Computed values

PBEsol on HSE06 geometries gives the (Zn_In–Ti_In) defect complex in bixbyite In2O3 in Ia-3 (charge +1, spin 1/2, on the In site with 6 O at a mean 2.19 Å and the In site with 6 O at a mean 2.19 Å, about C1 symmetry, nucleus: In with 6 O at 2.12 to 2.29 Å, 4.79 Å from the atom with the most spin) (remark: a lower, rearranged state exists; the isotropic part lacks core polarization) a ¹¹⁵In isotropic hyperfine constant of -60.6 MHz and an axial hyperfine parameter b for indium-115 (with A∥ = a + 2b) of 2.80 MHz.